hexagonal KSnAs (space group P63mc)
functional: r2SCAN, of the electrons alone, at long wavelengths
birefringence: 0.666

trigonal Mg2BeBr6 (space group P-31m)
functional: r2SCAN, of the electrons alone
birefringence: 0.121
RI: 1.852

rhombohedral K2LiAlF6
functional: r2SCAN, of the electrons alone, at long wavelengths
birefringence: 0.002
RI: 1.415
expt.: K2LiAlF6 (phase not stated): refractive index = 1.391 (at 589 nm, middle principal value)

orthorhombic Ra2SrI6 (space group Immm)
functional: r2SCAN, of the electrons alone
birefringence: 0.004
RI: 1.879

monoclinic Ba(N3)Cl (space group P21/m)
functional: r2SCAN, of the electrons alone
birefringence: 0.333
RI: 1.769

Hg2Ta2O7 pyrochlore
functional: r2SCAN, of the electrons alone, at long wavelengths
birefringence: 0.000
RI: 2.479

vysotskite (palladium monosulfide) (space group P42/m)
functional: r2SCAN, of the electrons alone, at long wavelengths
birefringence: 0.378
RI: 4.427

PbWO4 (space group P2/c)
functional: HSE06, of the electrons alone, at long wavelengths
birefringence: 0.225
RI: 2.090
expt.: PbWO4 (raspite): refractive index = 2.27 (single tabulated value); PbWO4 (stolzite, I41/a): size of the birefringence = 0.08 (at 589 nm)

rhombohedral Zn3WO6 (space group R-3)
functional: HSE06, of the electrons alone, at long wavelengths
birefringence: 0.022
RI: 2.139

rhombohedral Sr2SnI6 (space group R-3m)
functional: r2SCAN, of the electrons alone
birefringence: 0.227
RI: 2.050

monoclinic calcium chlorite (space group C2/m)
functional: r2SCAN, of the electrons alone
birefringence: 0.294
RI: 1.657

Ba2PbI6 (space group Immm)
functional: r2SCAN, of the electrons alone
birefringence: 0.028
RI: 2.113

PbBiScSe4 (space group P2/m)
functional: r2SCAN, of the electrons alone, at long wavelengths
birefringence: 0.116
RI: 3.729

rhombohedral NaRhTe2 (space group R-3m)
functional: r2SCAN, of the electrons alone, at long wavelengths
birefringence: 1.369
RI: 3.930

orthorhombic indium oxide bromide (space group Pmmn)
functional: r2SCAN, of the electrons alone, at long wavelengths
birefringence: 0.205
RI: 1.962

trigonal Tl2Bi2SnO6 (space group P-3)
functional: r2SCAN, of the electrons alone, at long wavelengths
birefringence: 0.017
RI: 2.275

RbBeAs (space group C2/m)
functional: HSE06, of the electrons alone, at long wavelengths
birefringence: 0.614
RI: 2.285

tetragonal Rb2AgBiBr6 (space group I4/m)
functional: r2SCAN, of the electrons alone
birefringence: 0.023
RI: 2.089

monoclinic CaBiO2Cl (space group P21/m)
functional: HSE06, of the electrons alone, at long wavelengths
birefringence: 0.138
RI: 1.894

orthorhombic K2MgSe2 (space group Ibam)
functional: r2SCAN, of the electrons alone, at long wavelengths
birefringence: 0.074
RI: 1.877

trigonal diindium trisulfide
functional: r2SCAN, of the electrons alone, at long wavelengths
birefringence: 0.354
RI: 2.615
expt.: In2S3 (γ, P-3m1): refractive index = 3.06 (300 K, As-doped)

antiperovskite Mg3SbN
functional: r2SCAN, of the electrons alone, at long wavelengths
birefringence: 0.000
RI: 3.216

tetragonal K3BC2N2 (space group I4/mmm)
functional: r2SCAN, of the electrons alone, at long wavelengths
birefringence: 0.701
RI: 1.893

tetragonal Cu4TiS4 (space group I-42m)
functional: r2SCAN, of the electrons alone, at long wavelengths
birefringence: 0.011
RI: 3.045